Simulation summary

Crystal, Symmetry, Case, Theory, Lattice constant a [Å], Lattice constant c [Å], Density [g/cm³], Mean distance to the nearest neighbour [Å], Shortest distance from P to its first shell of neighbours [Å], Longest distance from P to its first shell of neighbours [Å]
TlZn₃PAs₂, "P6̄m2, hexagonal", +0.5% biaxial strain in the (0001) plane, r²SCAN, 3.972, 11.17, 6.327, 2.509, 2.293, 2.409